formula & case & theory & minimum Li-N bond distance at the defect site [Å] & minimum B-N bond distance at the defect site [Å] \\
\hline
wurtzite GaN & boron–lithium defect pair (B_Ga–Liᵢ), defect charge +1, Cs point symmetry & RPBE at r²SCAN's lattice & 1.880 & 1.583 \\